First-principles data

formula	space group	system	functional	remark	electron effective mass m* [m₀]
rhombohedral YbZnS2	R-3m	at 8 GPa	DFT (PBE)	-	0.32
ZrSSe	-	sheet, +1.6% biaxial strain in its plane	GLLB-SC	-	0.50
Mg2Cd2HgSe5	R3m	on the lattice of Mg2Cd2HgS5	PBE+D3(BJ)	-	0.09
monoclinic YSc3InN5	Cm	+3.6% strain applied along the [010] axis	DFT (PBE)	-	0.41
orthorhombic HfTi3O8	C222	(001) in-plane biaxial strain of -2%	DFT (PBEsol)	-	0.63
tetragonal SrPbHfTiO6	I-4	(100) in-plane biaxial strain of +2%	LAK	-	1.08
monoclinic lithium niobate (LiNbO3)	C2/m	+1% strain applied along the [010] axis	DFT (PBEsol)	doubtful	3.61
cubic calcium zirconate	Pm-3m	same cell size and shape as SrZrO3	revPBE	-	0.55
hexagonal Rb5AuSe3	P-62m	-	DFT (PBE)	-	0.25
In3Al2P5	R3m	+1.2% biaxial strain in the (0001) plane	DFT-LDA	-	0.09
trigonal Y2CdSe4	P3m1	at 1 GPa	revTPSS	-	0.78
monoclinic GeSi5N8	Pm	uniaxial [010] strain of +2%, laterally clamped	DFT (PBEsol)	-	0.48
orthorhombic Sn2S3Se	Pmc2_1	-	DFT-LDA	-	0.29
monoclinic LaBi5Al2O12	Cm	-	DFT (PBE)	-	0.60
AlLuTa2O8	P2	-	DFT (r2SCAN)	-	2.45
LiCuCl2	R-3m	at 6 GPa	PW91	-	0.40